When Y2SiS (I4_1/amd, No. 141) is calculated with HISS, the density of states within about 0.4 eV of the Fermi level is 0.123 states/eV per atom, the shear modulus (Hill average) is 58.37 GPa, the Young's modulus (Hill average) is 140.7 GPa, the elastic constant C11 is 197.5 GPa, the elastic constant C12 is 25.22 GPa and the elastic constant C13 is 23.47 GPa.
When TiZnGa (P-6m2) is calculated with r2SCAN, the density of states within about 0.4 eV of the Fermi level is 0.426 states/eV per atom.
When Nb4AuZnC2 (P-6m2) is calculated with r2SCAN-L, the density of states within about 0.4 eV of the Fermi level is 0.492 states/eV per atom.
When Co substituting for Pd in CaPdPtGe2 (I-4m2) (1 in 5) is calculated with HSE06, the density of states within about 0.4 eV of the Fermi level is 0.380 states/eV per atom, the spin polarisation near the Fermi level is 1.87 %, the net spin moment of the cell is 1.956 μB and the largest spin moment on one atom is 1.900 μB.
We ran HSE06 on the Rh_Pd defect in delafossite PdCoO2 (R-3m, No. 166) (14.3% Rh) and found that its density of states within about 0.4 eV of the Fermi level is 0.084 states/eV per atom.
When the Ga_Ge defect in SrMg6Ge2 (P4/mmm, No. 123) (1 in 8) is calculated with BEEF-vdW, the density of states within about 0.4 eV of the Fermi level is 0.350 states/eV per atom.
We ran HSE06 on a neutral Ba vacancy (site 1 of 2) in Ba3Ti2MoO9 (P-3m1) (30-atom cell) and found that its density of states within about 0.4 eV of the Fermi level is 0.219 states/eV per atom.
We ran r2SCAN+D3(BJ) on Zn2ScAs2 (P-3m1, No. 164) and found that its density of states within about 0.4 eV of the Fermi level is 0.416 states/eV per atom.
When the Pb_Al defect in Pd3Ag2Al (C2/m, No. 12) (1 in 6) is calculated with PBEsol, the density of states within about 0.4 eV of the Fermi level is 0.276 states/eV per atom.
We ran GAM on La4BiSbAsTe (P-1) and found that its density of states within about 0.4 eV of the Fermi level is 1.041 states/eV per atom.
We ran r2SCAN+rVV10 on Au substituting for Ru in TiRuNiAl (Pmmm) (1 in 8) and found that its density of states within about 0.4 eV of the Fermi level is 0.671 states/eV per atom.
We ran HSE06 on the Zr_Y defect in YPtCuGa2 (P4/nmm, No. 129) (1 in 6) and found that its density of states within about 0.4 eV of the Fermi level is 0.420 states/eV per atom.
When Nb6Ag3Hg (Amm2, No. 38) is calculated with PBEsol, the density of states within about 0.4 eV of the Fermi level is 0.599 states/eV per atom, the shear modulus (Hill average) is 60.83 GPa, the Young's modulus (Hill average) is 162.0 GPa, the highest zone-centre vibration of the computed cell is 244.1 cm⁻¹, the energy of mixing from Nb3Ag2 and Nb3Hg2 in the I4/mmm structure is -18.83 meV/atom and the Poisson's ratio (Hill average) is 0.331.
We ran r2SCAN+rVV10 on the neutral O_i defect in Ca2Ag4ZnAl3 (P-4m2, No. 115) (30-atom cell) and found that its density of states within about 0.4 eV of the Fermi level is 0.413 states/eV per atom.
When Fe2Pt (Pnma) is calculated with HISS, the density of states within about 0.4 eV of the Fermi level is 0.323 states/eV per atom, the spin polarisation near the Fermi level is -30.92 % and the largest spin moment on one atom is 3.367 μB.
We ran PBEsol+D3(BJ) on SrAg8Ga4 (C2/m) and found that its density of states within about 0.4 eV of the Fermi level is 0.314 states/eV per atom.
When AuAg7 (Fm-3m) is calculated with HSE06, the density of states within about 0.4 eV of the Fermi level is 0.234 states/eV per atom.
When the Mn_Zr defect (next to 4 Mo and 9 Zr) in Zr5Mo (P4/mmm, No. 123) (1 in 20) is calculated with HSE03, the density of states within about 0.4 eV of the Fermi level is 1.041 states/eV per atom, the spin polarisation near the Fermi level is 4.72 %, the net spin moment of the cell is 0.873 μB and the largest spin moment on one atom is 4.233 μB.
When V4MoWNi2 (Cmmm) is calculated with PBEsol, the density of states within about 0.4 eV of the Fermi level is 1.194 states/eV per atom and the energy of mixing from V2MoNi and V2WNi in the P4/mmm structure is 0.467 meV/atom.
When Hf3TaN4 (Pmm2, No. 25) is calculated with MS-B86bl, the density of states within about 0.4 eV of the Fermi level is 0.309 states/eV per atom.
When Ti5Se4 (I4/m, No. 87) is calculated with MS-B86bl, the density of states within about 0.4 eV of the Fermi level is 0.741 states/eV per atom.
When the neutral V_Mg defect (site 1 of 2) in Mg2Y3 (P4/mmm, No. 123) (40-atom cell) is calculated with PBEsol, the density of states within about 0.4 eV of the Fermi level is 1.225 states/eV per atom.
When Pd6Ga8Al (R-3, No. 148) is calculated with HSE06, the density of states within about 0.4 eV of the Fermi level is 0.214 states/eV per atom.
We ran r2SCAN+rVV10 on the neutral V_Mo defect in Zr2MoCu (Fm-3m, No. 225) (32-atom cell) and found that its density of states within about 0.4 eV of the Fermi level is 0.738 states/eV per atom.
We ran optB88-vdW on Nb3Ru (P4/mmm, No. 123) and found that its density of states within about 0.4 eV of the Fermi level is 0.652 states/eV per atom.
We ran HISS on the neutral V_B defect in Ca3Ir2B (C2/c, No. 15) (24-atom cell) and found that its density of states within about 0.4 eV of the Fermi level is 0.334 states/eV per atom.
We ran HSE06 on a neutral Ga vacancy (9-fold site) in Rh2Ga5 (P-1) (28-atom cell) and found that its density of states within about 0.4 eV of the Fermi level is 0.223 states/eV per atom.
We ran HSE06 on Y4Cu3Zn (P4/mmm, No. 123) and found that its density of states within about 0.4 eV of the Fermi level is 0.542 states/eV per atom.
We ran PBEsol on the Si_P defect (site 2 of 6) in ordered W0.25Mo0.75P1.5As0.5 (Cm, No. 8) (1 in 18) and found that its density of states within about 0.4 eV of the Fermi level is 0.222 states/eV per atom.
We ran PBEsol on Ti5Ge3 (P-31m, No. 162) and found that its density of states within about 0.4 eV of the Fermi level is 0.741 states/eV per atom.
When MgNb2Ir3 (P4/mmm, No. 123) is calculated with r2SCAN, the density of states within about 0.4 eV of the Fermi level is 0.704 states/eV per atom.
When Pb substituting for Sn in In4Sn (C2/m) (1 in 6) is calculated with PBEsol, the density of states within about 0.4 eV of the Fermi level is 0.475 states/eV per atom.